DFT results

O vacancy decorated with 2 H atoms in the interfacial region of HfO2/SiO2 on Si0.75Ge0.25(001) strained to Si, a-SiO2 region, distance d = 1.3 Å from interface 1, SiO2 on the top Si0.75Ge0.25(001) face; TASK (remark: one site in one model; one charge is only metastable; the passivant doesn't stay bonded at the defect; its depth differs with its charge; the same calculation in HSE06 missed its lab check); Et − Ev (+2/+1), Si0.75Ge0.25: 1.26 eV; Et − Ev (+1/0), Si0.75Ge0.25: -3.86 eV
Fe on Si's site near the interface of pseudomorphic Si0.75Ge0.25 on Si(001), Si0.75Ge0.25 side of interface 1, depth 2.1 Å, 4 Si first neighbours; TASK (remark: one site in one model); Et − Ev (0/-1), Si0.75Ge0.25: 0.07 eV